Computed values

| formula | symmetry | system | observed | theory | remark | result |
|---|---|---|---|---|---|---|
| WAlS3O | P-1 | - | - | PET-OMAD-S (machine-learned potential) | - | volume 17.4 Å³/atom |
| orthorhombic Ga4PAs2Sb | Amm2, orthorhombic | - | - | GFN1-xTB (tight binding) | - | lowest optical phonon at the zone centre (negative if imaginary) 27.24 cm⁻¹ |
| monoclinic In3SbS3 | Cm, monoclinic | - | - | hybrid DFT (HSE06) | - | calculated band gap 0.62 eV |
| tetragonal CsCaBrCl2 | P4/mbm, tetragonal | - | - | DFT (r2SCAN) | - | density 3.235 g/cm³; mean distance to the nearest neighbour 2.940 Å; lattice constant a 7.591 Å; lattice constant c 5.768 Å; mean distance from Cl to its 2 nearest neighbours 2.715 Å; mean distance from Br to its 2 nearest neighbours 2.884 Å |
| VMnIn2 | F-43m | - | - | rSCAN | - | net magnetic moment 1.83 μB/atom |
| monoclinic Ca2SnTe2Se | C2/m, monoclinic | - | - | DFT (r2SCAN) | - | hole mass (harmonic mean over directions) 0.328 m_e; energy of mixing from Ca2SnTe3 and Ca2SnSe3 in the P-3m1 structure 33.99 meV/atom |
| D03 Fe3Ge | - | - | - | DFT (r2SCAN) | without LO-TO splitting | highest zone-center phonon frequency 282 cm-1 |
| trigonal PtNiCuAl3 | P3m1, trigonal | +2.4% uniaxial strain along [1-100] | - | DFT (r2SCAN) | doubtful | energy relative to the unstrained cell 2.428 meV/atom |
| NbAg4 | I4/m | - | - | hybrid DFT (HSE06) | - | density of states within about 0.2 eV of the Fermi level 0.701 states/eV per atom; shear modulus (Hill average) 32.47 GPa; Young's modulus (Hill average) 89.27 GPa; elastic constant C11 152.8 GPa; elastic constant C12 93.57 GPa; elastic constant C13 106.2 GPa |
| tetragonal HfPd6In | P4/mmm, tetragonal | - | - | rMS-RPBEl | - | volume 15.8 Å³/atom |
| monoclinic KRbAl2Se4 | Pm, monoclinic | - | - | DFT (r2SCAN) | - | lowest optical phonon at the zone centre (negative if imaginary) 23.61 cm⁻¹; mean electronic relative permittivity 3.398; long-wavelength refractive index (mean over directions) 1.843 |
| monoclinic Ti2Al3Ag3 | Pm, monoclinic | - | - | PET-OMat-S (machine-learned potential) | doubtful: the cell and its end members may not have kept one structure | energy of mixing from TiAg3 and TiAl3 in the P63/mmc structure -82.59 meV/atom |
| LiRuO3 | P21/m | - | - | hybrid DFT (HSE06) | doubtful: it includes the strain energy of another functional's geometry | formation energy -1.12 eV/atom |
| InGa2BP4 | R3m | +0.5% biaxial strain in the (0001) plane | - | PET-OMat-S (machine-learned potential) | - | lowest optical phonon at the zone centre (negative if imaginary) 49.48 cm⁻¹ |
| rhombohedral RbLi2Bi | R3m, rhombohedral | - | - | DFT (PBEsol) | - | density 3.847 g/cm³; mean distance to the nearest neighbour 2.953 Å; lattice constant a 4.882 Å; mean distance from the Bi site to its 6 nearest neighbours 2.850 Å |
| cubic Ta2WTi | Fm-3m, cubic | on the lattice of Ta2WRu | - | LDA+SOC | - | density of states within about 0.2 eV of the Fermi level 1.324 states/eV per atom |
| tetragonal silver aluminum telluride (AgAlTe2) | I-42d, tetragonal | +1.6% biaxial strain in the (110) plane, other dimensions held | - | MACE-MPA-0+D3(BJ) (machine-learned potential) | - | energy relative to the unstrained cell 4.834 meV/atom; mean in-plane stress, positive in tension 1.537 GPa |
| hexagonal RbAlPH | P6_3mc, hexagonal | -1.5% biaxial strain in the (0001) plane | - | DFT (LDA) | - | volume 20.2 Å³/atom |
| orthorhombic MgPb4SeTe4 | Imm2, orthorhombic | on the lattice of MgHg4SeTe4 | - | HISS | - | calculated band gap 0.00 eV |
| hexagonal niobium dioxide (NbO2) | P6_3/mmc, hexagonal | - | NbO2 (I41/a): band gap = 0.88 eV | SCAN+rVV10 | - | calculated band gap 0.00 eV |
| orthorhombic OsPt5 | Cmmm, orthorhombic | - | - | hybrid DFT (HSE06) | - | lowest optical phonon at the zone centre (negative if imaginary) 96.58 cm⁻¹ |
| monoclinic Ta2VCo2Ru | C2/m, monoclinic | - | - | hybrid DFT (HSE06) | without LO-TO splitting | highest zone-center phonon frequency 344 cm-1 |
| NbRuRhAl | I-4m2 | - | - | hybrid DFT (HSE06) | - | elastic Debye temperature 472.9 K |
| tetragonal Nb4MoAl | P4/mmm, tetragonal | - | - | DFT (PBEsol) | - | bulk modulus 188 GPa |